Computed values

Within r2SCAN+rVV10, RbSrBr3 [Pnma] is found to have an atomic volume of 37.5 Å^3/atom.